Calculated properties

GGA-PBEsol run on AlCo2Mn in Fm-3m, cubic, iron substitutional on cobalt, 1 in every 16 substituted (remark: doubtful) finished: energy of substitution = 0.40 eV
MACE-MPA-0 (machine-learned potential) run on InPd in Pm-3m, cubic, manganese substitutional on indium, 1 in every 16 substituted finished: energy of substitution = 0.35 eV
HSE run on Ag3SF2 in C2/m, monoclinic, selenium substitutional on sulfur, 1 in every 5 substituted finished: energy of substitution = -0.22 eV
r2SCAN+rVV10 run on Al3GaSc2N6 in P4mm, tetragonal, indium substitutional on aluminum (site 3 of 3), 1 in every 12 substituted finished: energy of substitution = 3.24 eV
PET-OMAD-S (machine-learned potential) run on TaHfC2 in R-3m, rhombohedral, titanium substitutional on tantalum, 1 in every 7 substituted finished: energy of substitution = -0.44 eV
r²SCAN run on Zn4FeZr in F-43m, cubic, chromium substitutional on iron, 1 in every 4 substituted finished: energy of substitution = -2.00 eV
PET-OMAD-S (machine-learned potential) run on fcc Pd, substitutional niobium, 1 in every 27 substituted finished: energy of substitution = -2.87 eV
r2SCAN+rVV10 run on Al3Ga3PSb5 in Pmm2, orthorhombic, tin substitutional on antimony (site 4 of 5), 1 in every 10 substituted finished: energy of substitution = 0.98 eV
HSE run on AgPd4Sr in F-43m, cubic, barium substitutional on strontium, 1 in every 4 substituted finished: energy of substitution = 0.41 eV
vdW-DF-cx run on BaSi4O9 in P-6c2, Bi substituting for Si (6-fold site), 1 in 8 finished: energy of substitution = 6.94 eV
HSE run on Zn3Se2Te in Imm2, orthorhombic, arsenic substitutional on selenium, 1 in every 10 substituted (remark: doubtful: it includes the strain energy of another functional's geometry) finished: energy of substitution = 2.39 eV
PET-OMAD-S (machine-learned potential) run on Al9WNbTa in Fmm2, orthorhombic, silicon substitutional on aluminum (next to 8 Al, 2 Nb, 1 Ta and 1 W), 1 in every 27 substituted finished: energy of substitution = 0.11 eV